Calculations on an As_Se center in PbSe₂ (lead diselenide) [Pa-3] with r²SCAN+rVV10 with HSE06 band edges yield a transition level above valence band (0/-1) of 0.01 eV, a transition level below conduction band (0/-1) of 0.91 eV, a transition level above valence band (-1/-2) of 0.03 eV, a transition level below conduction band (-1/-2) of 0.89 eV, a transition level above valence band (-2/-3) of 0.06 eV and a transition level below conduction band (-2/-3) of 0.86 eV.
Calculations on the Al_Zn-V_Te complex in ZnTe (zinc telluride) with r²SCAN (remark: Al_Zn–v_Te can rearrange into a lower defect) yield a transition level above valence band (+3/+1) of 0.14 eV.
With HSE06, we obtain for Ni on Zr's site in Zr3O3N2 [Cmcm] (site 4c at 0 0.19 0.25) (remark: further charges may be stable) a transition level above valence band (+1/-1) of 0.56 eV, a transition level below conduction band (+1/-1) of 3.52 eV, a transition level above valence band (-1/-2) of 1.16 eV, a transition level below conduction band (-1/-2) of 2.92 eV, a transition level above valence band (-2/-3) of 4.07 eV and a transition level below conduction band (-2/-3) of 0.01 eV.
Calculations on La on Ca's site in CaZnO2 [Pna21] with HSE06 yield a transition level above valence band (+1/0) of 3.77 eV and a transition level below conduction band (+1/0) of 0.07 eV.
Calculations on O vacancy in baddeleyite-type TiO2 [P21/c] (site 4e at 0.44 0.18 0.65) with HSE06 (remark: further charges may be stable) yield a transition level above valence band (+2/+1) of 3.08 eV and a transition level below conduction band (+2/+1) of 0.75 eV.
With r²SCAN, we obtain for the As_Si-Mg_Si complex in alpha-quartz silica [P3₂21] (remark: the host may rearrange around As_Si–Mg_Si(+2); the host may rearrange around As_Si–Mg_Si(+1)) a transition level above valence band (+2/+1) of -0.46 eV.
Calculations on a Se_In center in AsInSe₃ [C2/m] with DD-RSH-CAM (remark: further charges may be stable) yield a transition level above valence band (+1/-1) of 0.53 eV and a transition level below conduction band (+1/-1) of 0.67 eV.
Calculations on the B_C-B_C complex in 3C-silicon carbide with r²SCAN (remark: at or just beyond a band edge in HSE06) yield a transition level above valence band (+4/+1) of -0.55 eV.